First-principles data

germanium(IV) oxide [Ima2, #46] by r2SCAN meta-GGA -> density-of-states mass of conduction electrons 0.51 m_0, effective density of states in the conduction band at room temperature 9.2e+18 cm^-3, energy of the next conduction band above the lowest one 2.76 eV, mh* 8.9 m_0, density of states effective mass of holes 11 m_0, effective valence band density of states (300 K) 9.2e+20 cm^-3
Cs4Ag6S5 [P31m, #157] by r2SCAN+rVV10 -> density-of-states mass of conduction electrons 1.6 m_0, effective density of states in the conduction band at room temperature 4.9e+19 cm^-3, energy of the next conduction band above the lowest one 0.20 eV, mh* 2.3 m_0, density of states effective mass of holes 3.5 m_0, effective valence band density of states (300 K) 1.6e+20 cm^-3
RbNbO(SO4)2 [Pnma, #62] by r2SCAN meta-GGA -> density-of-states mass of conduction electrons 8.9 m_0, effective density of states in the conduction band at room temperature 6.7e+20 cm^-3, energy of the next conduction band above the lowest one 0.00 eV, mh* 32 m_0, density of states effective mass of holes 19 m_0, effective valence band density of states (300 K) 2e+21 cm^-3
CsSbS2 [P21/c, #14] by r2SCAN+rVV10 -> density-of-states mass of conduction electrons 1.7 m_0, effective density of states in the conduction band at room temperature 5.6e+19 cm^-3, energy of the next conduction band above the lowest one 0.23 eV, mh* 2.0 m_0, density of states effective mass of holes 4.0 m_0, effective valence band density of states (300 K) 2e+20 cm^-3
YScO3 [Imma] by r2SCAN meta-GGA -> density-of-states mass of conduction electrons 0.78 m_0, effective density of states in the conduction band at room temperature 1.7e+19 cm^-3, energy of the next conduction band above the lowest one 0.20 eV, mh* 1.3 m_0, density of states effective mass of holes 1.4 m_0, effective valence band density of states (300 K) 4.1e+19 cm^-3
LiBa2UTe5 [Cmc21] by r2SCAN+rVV10 -> density-of-states mass of conduction electrons 3.5 m_0, effective density of states in the conduction band at room temperature 1.7e+20 cm^-3, spacing of the two lowest conduction bands in the spin channel of the CBM 0.00 eV, mh* 1.2 m_0, density of states effective mass of holes 1.1 m_0, effective valence band density of states (300 K) 2.8e+19 cm^-3
C8H8OS2 [P-1, #2] by r2SCAN+rVV10 -> density-of-states mass of conduction electrons 11 m_0, effective density of states in the conduction band at room temperature 9.5e+20 cm^-3, energy of the next conduction band above the lowest one 0.00 eV, mh* 4.9 m_0, density of states effective mass of holes 4.4 m_0, effective valence band density of states (300 K) 2.3e+20 cm^-3
ordered SrI1.5Cl0.5 [C2/m, #12] by r2SCAN+rVV10 -> density-of-states mass of conduction electrons 1.3 m_0, effective density of states in the conduction band at room temperature 3.7e+19 cm^-3, energy of the next conduction band above the lowest one 0.51 eV, mh* 2.2 m_0, density of states effective mass of holes 2.5 m_0, effective valence band density of states (300 K) 1e+20 cm^-3
PtScF6 [P-1, #2] by r2SCAN meta-GGA -> density-of-states mass of conduction electrons 7.8 m_0, effective density of states in the conduction band at room temperature 5.5e+20 cm^-3, spacing of the two lowest conduction bands in the spin channel of the CBM 0.04 eV, mh* 23 m_0, density of states effective mass of holes 16 m_0, effective valence band density of states (300 K) 1.5e+21 cm^-3
KSrAsCl6 [P312, #149] by r2SCAN+rVV10 -> density-of-states mass of conduction electrons 3.0 m_0, effective density of states in the conduction band at room temperature 1.3e+20 cm^-3, energy of the next conduction band above the lowest one 0.13 eV, mh* 4.9 m_0, density of states effective mass of holes 4.4 m_0, effective valence band density of states (300 K) 2.3e+20 cm^-3
PbCdO3 [Pnma, #62] by r2SCAN meta-GGA -> density-of-states mass of conduction electrons 0.13 m_0, effective density of states in the conduction band at room temperature 1.2e+18 cm^-3, energy of the next conduction band above the lowest one 2.86 eV, mh* 4.7 m_0, density of states effective mass of holes 7.7 m_0, effective valence band density of states (300 K) 5.3e+20 cm^-3
Cs2NaCrF6 [R-3m, #166] by r2SCAN+U -> density-of-states mass of conduction electrons 10 m_0, effective density of states in the conduction band at room temperature 8.5e+20 cm^-3, spacing of the two lowest conduction bands in the spin channel of the CBM 0.03 eV, energy separation to the opposite-spin conduction band minimum 0.86 eV, density of states effective mass of holes 27 m_0, effective valence band density of states (300 K) 3.4e+21 cm^-3
Hf3Pt3As4 [I-43d, #220] by r2SCAN meta-GGA -> density-of-states mass of conduction electrons 2.3 m_0, effective density of states in the conduction band at room temperature 8.8e+19 cm^-3, energy of the next conduction band above the lowest one 0.00 eV, mh* 1.2 m_0, density of states effective mass of holes 6.7 m_0, effective valence band density of states (300 K) 4.4e+20 cm^-3
LiCeBr5 [C2/c] by r2SCAN+rVV10 -> density-of-states mass of conduction electrons 50 m_0, effective density of states in the conduction band at room temperature 8.8e+21 cm^-3, energy of the next conduction band above the lowest one 0.00 eV, mh* 4.3 m_0, density of states effective mass of holes 7.0 m_0, effective valence band density of states (300 K) 4.7e+20 cm^-3
Rb6BrCl2F3 [C2/m, #12] by r2SCAN+rVV10 -> density-of-states mass of conduction electrons 0.44 m_0, effective density of states in the conduction band at room temperature 7.4e+18 cm^-3, energy of the next conduction band above the lowest one 1.27 eV, mh* 2.9 m_0, density of states effective mass of holes 6.2 m_0, effective valence band density of states (300 K) 3.8e+20 cm^-3
Tl2PtBr2Cl4 [I4/mmm, #139] by r2SCAN+rVV10 -> density-of-states mass of conduction electrons 0.55 m_0, effective density of states in the conduction band at room temperature 1e+19 cm^-3, energy of the next conduction band above the lowest one 1.12 eV, mh* 1.6 m_0, density of states effective mass of holes 3.3 m_0, effective valence band density of states (300 K) 1.5e+20 cm^-3